First-principles data

With r2SCAN+rVV10, we obtain for the etch step (*O)3Sn(OH) + HF(g) + H2O(g) → (*O)3SnF + H2O(g) + H2O(g) (HF replacing OH, with H2O as the proton's relay; Sn in place of the reacting Si atom) on OH-terminated SiO2(101) (α-cristobalite, single silanols, 4.9 OH nm⁻²) (1.63 nm² surface cell) (remark: the saddle covers only a later part of the step) an outward dipole moment of the cell at the TS relative to the unreacted surface of -0.06 e Å.

With rev-vdW-DF2, we obtain for the elementary step HCN* + * → CN* + H* on NiSi2(111) with Si termination a breaking C-H bond distance at the TS of 1.31 Å, a ν_imag of the transition state (magnitude, slab frozen) of 505 1/cm, a q_ads(TS), net Bader charge of -0.78 e and a ZPVE correction to the forward barrier height of -0.17 eV.

With r2SCAN+rVV10//rev-vdW-DF2, we obtain for O2* on γ-TiAl(110) with Al termination (remark: the same calculation in rev-vdW-DF2 missed its lab check on binding energies; a stray imaginary mode, so a lower structure may lie near; some starts fell apart, so it may be short-lived; the slab's lower magnetic state isn't used) a Gibbs adsorption energy within the harmonic approximation at 200 °C and 10 Pa of -0.60 eV, a Gibbs adsorption energy within the harmonic approximation at 300 °C and 10 Pa of -0.37 eV and a Gibbs adsorption energy within the harmonic approximation at 400 °C and 10 Pa of -0.15 eV.

Calculations on an isolated pair of neutral S and Ir atoms (lowest electronic state found, classical scattering by the repulsive part of the potential, by centre-of-mass energy) with scalar-relativistic Hartree-Fock (remark: not checked against measurements) yield a diffusion cross section at 100 eV of 4.01 Å², a diffusion cross section at 300 eV of 2.55 Å², a diffusion cross section at 1000 eV of 1.38 Å² and a diffusion cross section at 3000 eV of 0.705 Å².